DFT results

At the PBE level, CGe2Si2 (R3m) (at 1 GPa) shows a volume of 17.1 Å³ per atom. At the PBEsol level, SnO2 (I-42d) shows a formation energy of -1.35 eV per atom. Experimentally, SnO2 (rutile, P42/mnm) has a formation enthalpy of -138.8 kcal/mol. According to PBEsol, Hg3SeTe2 (P3m1) (on the lattice of Cd3SeTe2) has a mean distance to the nearest neighbour of 2.717 Å and a mean distance from the Hg site to its 4 nearest neighbours of 2.747 Å. According to rVV10, InGa3Te4 (P3m1) has a volume of 32.9 Å³ per atom.